PBEsol on r²SCAN geometries run on AlSc [#221], Mn solute, chemical-potential range limited by precipitation of the pure elements or by vacancies forming spontaneously, without other compounds as competing phases (remark: the same calculation in r2SCAN missed its lab check; this route is in doubt) finished: Q (V_Sc mechanism, equilibrium, Sc-rich, from the most stable site) = 4.20 eV, equilibrium activation energy for diffusion by the Al vacancy mechanism, relative to its most stable site (Sc-rich limit) = 3.34 eV, equilibrium activation energy for diffusion by the Sc vacancy mechanism, relative to its most stable site (Al-rich limit) = 1.92 eV, Q (V_Al mechanism, equilibrium, Al-rich, from the most stable site) = 4.80 eV
DD-PBE0 on HSE06 geometries run on AlN, substitutional Ta on the Al site, charge +1, spin 1/2, about Cs symmetry, nucleus: N with 3 Al at 1.89 to 1.90 Å and 1 Ta at 2.03 Å, 2.03 Å from the atom with the most spin finished: a_iso(¹⁴N) = -1.38 MHz, ¹⁴N dipolar HFCC A_dip (A∥ = A_iso + 2A_dip) = 2.74 MHz, ¹⁴N NQCC = 0.55 MHz, net unpaired spin inside the atomic Voronoi polyhedron = 0.062 electrons
HSE06 on r²SCAN geometries run on a-InGaZnO (In:Ga:Zn = 5:1:6), O atom (bonded to 2 In and 1 Zn at 1.98 to 2.06 Å), undefected host, quenched structure no. 5 (remark: such values missed their lab check; a learned potential made the glass) finished: ¹⁷O QCC (C_Q) = 4.55 MHz
PW6B95-D3(BJ)//ωB97X-D3(BJ) run on gas-phase conversion of HfHCl₃ to HfH₂Cl₂ via protonolysis by H₂ with release of HCl (remark: the same calculation in ωB97M-V missed its lab check on transition metals' reaction enthalpies) finished: ΔHr(T = 298 K) = 202.3 kJ mol⁻¹
harmonic transition-state theory on r²SCAN+rVV10//rev-vdW-DF2 run on reaction Si2H6* → 2 SiH3* on Ni-terminated δ-Ni2Si(100) (axes b < a < c) precovered with 2.9 PF3 per nm², surface cell area 1.05 nm² (remark: the same calculation in rev-vdW-DF2 missed its lab check on clean surfaces' barriers; the layer rearranges into a higher form than its reference, and a lower one may exist; it may split as it lands; the barrier may be too high, as the path starts above the reactants' lowest state; the saddle has no imaginary mode on a rigid slab; the barrier may be too low, as DFT didn't follow the whole path; an earlier saddle may be higher) finished: log₁₀ of the forward rate constant kf (s⁻¹) at 200 °C = 3.2, log₁₀ of the forward rate constant kf (s⁻¹) at 300 °C = 4.9, log₁₀ of the forward rate constant kf (s⁻¹) at 400 °C = 6.1
PBE0-D3(BJ)/SMD//B3LYP-D4 with 12 explicit outer waters run on reaction [Co(H₃SiO₄)(H₂O)₅]²⁺ + H₃SiO₄⁻ ⇌ [Co(H₃SiO₄)₂(H₂O)₄]⁺ + H₂O in aqueous solution, ligand, in any protonation state: silicate (remark: the same calculation in ωB97M-V/SMD missed its lab check; the method's mean absolute error on like measurements is 3.3 log units) finished: log stability constant (log₁₀ K) at 25 °C = 4.9
r²SCAN+rVV10 run on Ni on W's site beside an adatom of H in free-standing monolayer 2H-WSe2 (remark: such values missed their lab check) finished: (−/2−) level relative to the valence band maximum = 2.18 eV, (−/2−) level's depth below the conduction band minimum = -0.48 eV, (-1/-2) transition level referenced to vacuum = -3.16 eV
rev-vdW-DF2 run on the reaction HfH(NH2)Cl2* → HfHCl2* + NH2* on Hf/N-terminated HfN(100) (remark: this method missed its lab check) finished: ETS − EIS, with the adsorbed reactant as initial state = 1.57 eV
r²SCAN on r²SCAN+rVV10 geometries run on α-cristobalite SiO₂(101) with 4.9 Q³ silanols/nm², Sn atom (bonded to 2 Cl, and to O of the surface) of intact adsorbed SnCl2, adsorbed at an areal density of 0.61/nm² finished: Bader effective charge of tin in the ground state = 1.27 e, Bader charge of Sn with the core hole (hole charge included) = 1.74 e, adsorbate Bader electron gain in the core-hole state (overstates charge transfer) = 0.15
PBEsol run on an uncharged 180° domain wall in a CuInP2S6-type monolayer of CuAlP2S6, started between two rows of mobile ions, two walls per 2 cells (remark: not checked against measurements; the wall may be at a saddle, and functionals differ widely) finished: domain wall energy (negative if stripe domains are favored) = -14.39 meV/Å, maximum polar displacement between domain walls normalized to the single-domain value = 1.06
r²SCAN run on Si(100)-(2×1):Br with one Br per dimer Si atom, one impact of a neutral 75 eV Ar atom, 0° incidence (along the normal), aimed 0.1 Å from the top Si atom, passing an Br 2.1 Å above the top at 0.77 Å and an Si at the top at 0.10 Å, slab temperature 0 K (remark: not checked against measurements; not converged with the k-mesh; a longer run might end differently; one trajectory, not a mean) finished: E_final − E_initial (relaxed slab + outgoing species at rest vs. untouched slab + free projectile) = 14.34 eV
HSE06 on r²SCAN geometries run on amorphous indium-gallium oxide (1:2 In:Ga), In atom (bonded to 4 O at 2.04 to 2.16 Å), undefected host, quenched structure no. 4 (remark: such values missed their lab check, which had only other elements; a learned potential made the glass) finished: ¹¹⁵In nuclear quadrupole coupling constant (C_Q) = -222 MHz
PBEsol run on anion-doped polar o-ZrO₂ with 3.12% of the anion sites occupied by N and 1.56% of the O sites vacant as charge compensation, (111)-oriented film under +2% in-plane biaxial strain, Zr₃₂O₆₁N₂ cell, homogeneous switching through the tetragonal structure (remark: the same calculation in r2SCAN+rVV10 missed its lab check; probably an upper bound; the tetragonal structure is distorted; real films switch at far lower fields) finished: intrinsic Ec from the steepest slope of the path (forward) = 7.1 MV/cm, ideal coercive field from the steepest point of the switching energy profile, backward = 5.1 MV/cm
PBEsol run on bare Ru(0001), band of the symmetric C-H stretch of CH3 bonded to three Ru (3 modes per cell) at the reacting site after the step AlMe2* → AlMe* + Me* (earlier: AlMe3 monomer dissociates at its bond to Me), 1.0 nm² cell (remark: not checked against measurements; one Me had left the Al atom beforehand, which the equation doesn't show; the product may have lower forms) finished: infrared band strength per cell for out-of-plane polarisation = 0.8 km/mol
r²SCAN+rVV10 run on bare rutile TiO2(110), ligand transfer O* + Hhfac → O-H* + hfac*, which hands hfac to a top Ti atom (originally bonded to 5 O), 1.15 nm² cell (remark: sensitive to the slab's thickness) finished: length of the O–Ti bond formed in the reaction, in the product geometry = 1.96 Å, length of the H–O bond formed in the reaction, in the product geometry = 1.00 Å
LAK ΔSCF on r²SCAN geometries run on amorphous gallium-zinc oxide (1:1 Ga:Zn), O atom (neighbours Ga at 1.81 Å (which has 4 O), Zn at 1.92 Å (4 O), Ga at 1.95 Å (5 O)), undefected host, quenched structure no. 4 (remark: not checked against measurements; a learned potential made the glass) finished: oxygen 1s core-level binding energy minus its mean value in the film without defects = -0.01 eV
DD-PBE0 on HSE06 geometries run on HfZrO4 [Pc], Ta on Hf's site next to interstitial H, polar orthorhombic phase, Hf and Zr in alternate (001) planes, charge +1, spin 1/2, about C1 symmetry, nucleus: Ta with 7 O at 2.01 to 2.31 Å, part of the defect and with the most spin (remark: transition-metal guests' couplings missed their lab check; this charge is never the stable one; the orbital term is left out, and may be large; the isotropic part lacks core polarization) finished: tantalum-181 axial hyperfine constant (A∥ − a)/2 = -72.5 MHz
HISS run on an N vacancy near the interface of SiO2 on the polar faces of GaN, 1.3 Å into the GaN from interface 1, the Ga face, (0001), of GaN against SiO2, at a site bonded to 4 Ga (remark: one site in one model; a metastable level in HSE06; the defect moves or rebonds away from this site; includes a wider rearrangement of the stack; a lower state of another sort isn't counted; not converged with the cell's size; the same calculation in HSE06 missed its lab check) finished: thermodynamic charge-state transition energy (+3/+2) from the valence band top of GaN = 2.43 eV
HSE06 run on Si₂N₂O [#36], pair made of substitutional B on the Si site and a N-on-O antisite, ground-state structure at each charge state q (remark: not checked against measurements) finished: (+/0) level relative to the valence band maximum = 0.87 eV, pressure derivative of the (+1/0) level position above the valence-band maximum = -24 meV/GPa, rate of change with pressure of EC − ET for the (+1/0) level = 82 meV/GPa
ωB97M-V//ωB97X-D3(BJ) run on gas-phase dissociation VH(vinyl)3 → V(vinyl)3 + H (remark: not checked against measurements) finished: bond dissociation energy (BDE) at 0 K = 1.85 eV
r²SCAN ΔSCF on HSE06 geometries run on orthorhombic Hf0.5Zr0.5O2(100) on amorphous SiO2, Hf atom (bonded to 6 O at 2.08 to 2.19 Å; 2.2 Å from the defect's centre; 3.5 Å into the orthorhombic Hf0.5Zr0.5O2 from the interface) at an O vacancy (charge +1; spin moment 1 μB; 4.5 Å into the orthorhombic Hf0.5Zr0.5O2 from the interface) in a stack (remark: atoms' shifts narrowly missed their lab check; one small model of the interface; the alloy is an ordered stand-in; the mean of any spin-split line; includes a move of the unpaired electrons, which photoemission may not show; the frozen core made Hf's shifts 21% too large in test molecules) finished: Hf 4f core-level binding-energy shift relative to the mean line inside the defect-free orthorhombic Hf₀.₅Zr₀.₅O₂ = -0.01 eV
r²SCAN+rVV10 run on a free-standing (001) film of 6 cation layers cut from antipolar orthorhombic (Pbca) ZrO2, indexed on a 10.1 × 5.3 × 5.1 Å cell, bare (remark: not checked against measurements; it may have no barrier to the lower form; only metastable) finished: surface energy per unit area (mean of both faces) = 2.0 J/m2, ΔE_tot w.r.t. the bulk P21/c phase = 578.5 meV per cation, ΔE above the lowest-energy configuration found for the same film = 59 meV per cation, unsigned vacuum potential jump ΔV_vac between opposite faces = 0.00 eV
r²SCAN run on wurtzite BeO [P63mc], interstitial Pd, in the lowest form on its migration path (remark: not checked against measurements) finished: relaxation volume ΔV_rel of the 0 charge state = 23.0 Å^3
r²SCAN run on a-InGaZnO₄ (cooling rate 3 K/ps), Ga atom (bonded to 4 O at 1.81 to 1.88 Å) (the 2nd highest in coupling of 3 such), undefected host, quenched structure no. 6 (remark: such values missed their lab check; a learned potential made the glass) finished: C_Q (e²qQ/h) of ⁷¹Ga = -11.8 MHz, quadrupolar asymmetry parameter ηQ = 0.67
r²SCAN on HSE06 geometries run on GaN, pair made of substitutional Cd on the Ga site and substitutional In on the Ga site, charge +1, spin 1, about C1 symmetry, nucleus: Ga with 4 N at 1.93 to 1.94 Å, 3.89 Å from the atom with the most spin (remark: the sign means little, as η is near 1) finished: nuclear quadrupole coupling constant (NQCC) of gallium-69 = 5.17 MHz
rev-vdW-DF2 run on F absorbed interstitially just under the Si-terminated ZrSi₂(021) surface, axes c < a < b, the most weakly bound atom of an adsorbed layer of 4.9 F atoms/nm² (3 per cell), with the others left on the surface, most stable site up to 2.58 Å deep (remark: this method missed its lab check on pure metals; metastable, as a structure with another adatom moved lies lower) finished: relative energy vs. surface F = 2.73 eV
transition-state theory on r²SCAN+rVV10 with RPBE's prefactor run on Nb adatom at a close-packed Ni(100) step (remark: this method missed its lab check on barriers; the adatom is metastable, as it's lower once it enters or rearranges the surface; the prefactor is assumed, and may be tenfold off) finished: interlayer mass-transport rate per path, exchange mechanism, downward, at 25 °C = 2400 s⁻¹, interlayer mass-transport rate per path, exchange mechanism, downward, at 100 °C = 160000 s⁻¹, interlayer mass-transport rate per path, exchange mechanism, downward, at 250 °C = 1.9e+07 s⁻¹, interlayer mass-transport rate per path, exchange mechanism, downward, at 400 °C = 2.7e+08 s⁻¹
r²SCAN-D4//ωB97X-D3(BJ) run on gas-phase conversion of SiBr(OH)₃ to Si(OH)₄ via protonolysis by H₂O with release of HBr finished: ΔHr(T = 298 K) = -22.0 kJ mol⁻¹
r²SCAN run on amorphous indium-zinc oxide (2:1 In:Zn), O atom (bonded to 2 In and 2 Zn; 3.74 Å from the defect) at interstitial H (charge +1; as a hydroxyl; nearest metals In at 2.5 Å, In at 2.6 Å, Zn at 2.7 Å, In at 2.8 Å and Zn at 2.9 Å) (remark: such values missed their lab check; a learned potential made the glass) finished: ¹⁷O QCC (C_Q) = 2.00 MHz, quadrupolar asymmetry parameter ηQ = 0.44
dielectric-dependent r²SCAN hybrid on r²SCAN geometries run on BP [#216], P-site Ge at the 30° B-core Shockley partial, Burgers vector 1/6⟨112⟩, line along ⟨110⟩, glide plane (111), core structure: glide set, with its core atoms paired along the line, one defect per 12.8 Å of line (remark: the same calculation in r2SCAN missed its lab check in Si; includes the potential of a charged line, which depends on the cell) finished: Eb to the dislocation (q = -1, Eb > 0 attractive) = 0.15 eV
r²SCAN-D4//ωB97X-D3(BJ) run on gas-phase conversion of ZrHCl₃ to ZrH₂Cl₂ via protonolysis by H₂ with release of HCl (remark: the same calculation in ωB97M-V missed its lab check on transition metals' reaction enthalpies) finished: ΔHr(T = 298 K) = 210.7 kJ mol⁻¹
ωB97M-V//ωB97X-D3(BJ) run on gas-phase ion-pair formation e⁻ + SbMe2Ph → SbMePh⁺ + CH3⁻ + e⁻ (remark: not checked against measurements) finished: thermochemical reaction threshold ΔE(0 K) = 9.49 eV